Calculated properties

1. Sm3Sc(HO2)(SeO4)4(OH)3·4H2O in No. 1, gap: HSE06: the Bethe-Salpeter equation (on r2SCAN's bands) BSE-calculated electron–hole binding energy of the lowest-lying spin-singlet exciton 1.574 eV, offset above S1 of the lowest singlet exciton that is not optically dark 247 meV
2. Sr3Al(BO3)3 in R-3: the Bethe-Salpeter equation (on r2SCAN's bands) BSE-calculated electron–hole binding energy of the lowest-lying spin-singlet exciton 1.395 eV, energy of the first bright exciton relative to the lowest singlet exciton 785 meV, offset above S1 of the lowest singlet exciton that is not optically dark 6 meV, total oscillator strength of the first bright excitonic transition 0.18 per nm³, first bright exciton's oscillator strength in its most strongly absorbed polarisation 0.5 per nm³, ΔEST 154.2 meV
3. Sr23CuW7ReO48 in P1: the Bethe-Salpeter equation (on r2SCAN's bands) BSE-calculated electron–hole binding energy of the lowest-lying spin-singlet exciton 0.574 eV, ΔEST 0.700 meV
4. Cs2AgYCl6 in Fm-3m: the Bethe-Salpeter equation (on r2SCAN's bands) BSE-calculated electron–hole binding energy of the lowest-lying spin-singlet exciton 1.682 eV, energy of the first bright exciton relative to the lowest singlet exciton 692 meV, offset above S1 of the lowest singlet exciton that is not optically dark 692 meV, total oscillator strength of the first bright excitonic transition 1.20 per nm³, first bright exciton's oscillator strength in its most strongly absorbed polarisation 1.2 per nm³, ΔEST 396.7 meV
5. SiHSeF in No. 6, gap: HSE06: the Bethe-Salpeter equation (on r2SCAN's bands) BSE-calculated electron–hole binding energy of the lowest-lying spin-singlet exciton 1.206 eV, energy of the first bright exciton relative to the lowest singlet exciton 0.000 meV, offset above S1 of the lowest singlet exciton that is not optically dark 0.000 meV, total oscillator strength of the first bright excitonic transition 0.12 per nm³, first bright exciton's oscillator strength in its most strongly absorbed polarisation 0.4 per nm³, ΔEST 263.6 meV
6. Ca17CuMo6O35F in No. 1, gap: HSE06: the Bethe-Salpeter equation (on r2SCAN's bands) BSE-calculated electron–hole binding energy of the lowest-lying spin-singlet exciton 1.130 eV, ΔEST 253.3 meV
7. Al8O7Cl8 in No. 35, gap: HSE06: the Bethe-Salpeter equation (on r2SCAN's bands) BSE-calculated electron–hole binding energy of the lowest-lying spin-singlet exciton 0.958 eV, total oscillator strength of the first bright excitonic transition 1.32 per nm³, first bright exciton's oscillator strength in its most strongly absorbed polarisation 3.9 per nm³, ΔEST 1381.1 meV